First-principles data

formula & case & method & remark & result \\
\hline
amorphous SiO2 sandwiched between TaN(001) electrodes with 4.0 additional O atoms/nm² & Ta atom (bonded to 5 N at 2.18 to 2.34 Å; 1.9 Å from the defect's centre; 4.4 Å into the electrode from the electrode's other outer plane) at an N vacancy (4.4 Å into the electrode from the electrode's outer plane) in a stack & r2SCAN ΔSCF & atoms' shifts narrowly missed their lab check; one small model of the interface & Ta 4f binding energy relative to gas-phase TaF5 (solid referenced to the Fermi level, gas to the vacuum level) -12.21 eV; ΔBE of Ta 4f (reference: mean line inside the electrode, defect absent) -0.39 eV \\
amorphous HfO2 sandwiched between TaN(001) electrodes with 4.8 additional O atoms/nm² & Ta atom (bonded to 1 H at 1.88 Å, 1 O at 2.06 Å and 5 N at 2.11 to 2.40 Å; bonded to the added H; 0.4 Å outside the electrode's outer plane) at H on O's site (1.9 Å into the amorphous HfO2 from the electrode's outer plane) in a stack & r2SCAN ΔSCF & atoms' shifts narrowly missed their lab check; one small model of the interface; the stack has a lower, rebuilt form; includes a wider rearrangement of the stack; atoms move off their sites & Ta 4f binding energy relative to gas-phase TaF5 (solid referenced to the Fermi level, gas to the vacuum level) -11.22 eV; ΔBE of Ta 4f (reference: mean line inside the electrode, defect absent) 0.63 eV \\
TaC(001)/m-HfO2(001)/TaC(001) stack & Ta atom (bonded to 5 C at 2.15 to 2.29 Å; 2.4 Å from the defect's centre; 4.4 Å into the electrode from the electrode's outer plane) at a C vacancy (4.4 Å into the electrode from the electrode's outer plane) in a stack & PBEsol ΔSCF on r2SCAN geometries & atoms' shifts narrowly missed their lab check; one small model of the interface; the stack has a lower, rebuilt form & Ta 4f binding energy relative to gas-phase TaF5 (solid referenced to the Fermi level, gas to the vacuum level) -11.84 eV; ΔBE of Ta 4f (reference: mean line inside the electrode, defect absent) -0.24 eV; Ta 4f ΔBE (initial-state part, ref. mean BE inside the electrode without the defect) -0.19 eV; Ta 4f final-state shift vs. the mean peak position in the electrode interior in the absence of the defect -0.05 eV \\